First-principles data

Within DFT-r2SCAN, MoCu (P4/mmm) is found to have a near-Fermi-level density of states (DOS, window half-width ≈ 0.2 eV) of 0.668 states/eV per atom and an average band velocity magnitude at EF of 5.900 10⁵ m/s.
K₄ZnAsP (R3m) (-1.5% uniaxial strain along [11-20]) was studied in PBE0@PBE, where its computed band gap equals 2.13 eV.